Simulation summary

In7GaAs6Sb2 (Pm) was studied in PET-OMat-S (machine-learned potential), where its cell volume per atom equals 30.5 Å³/atom.